Compound & System & Functional & Remark & Site-averaged Ti polar displacement δ$_{a}$ [angstrom] & b component of the average Ti polar displacement [angstrom] & Mean polar displacement Δ_Ti along c [angstrom] \\
\hline
rutile TiO2 with 1 Sr for Ti and 1 O vacancy in 12 formula units & lowest arrangement found, stress-free, space group P1, the ideal rutile cell's axes a ≤ b & r²SCAN+rVV10 & not checked against measurements; the rutile cell is probably only metastable; the rutile cell is partly reconstructed; the rutile cell can't hold a distortion that may lower it; undoped rutile TiO2 comes out much too soft; includes local shifts around the defects & 0.219 & 0.048 & 0.065 \\
perovskite CaTiO3 with 1 Sr for Ca and 1 Zr for Ti in 8 formula units & one quasi-random cell, stress-free, space group P1, pseudocubic axes a ≤ b ≤ c & LDA & not checked against measurements; the perovskite cell's tilts and polarity may come from its cation order; includes local shifts around the defects & 0.004 & 0.001 & 0.043 \\